When CsAgSiTe₃ [P222₁] is calculated with r2SCAN+rVV10, the net magnetic moment μ is 0.00 μB/atom.